First-principles data

gas-phase dissociation Mg(NH2)(NEtMe) → Mg(NEtMe) + NH2 / ωB97M-V//ωB97X-D3(BJ) (remark: not checked against measurements) / bond dissociation energy at 0 K 3.70 eV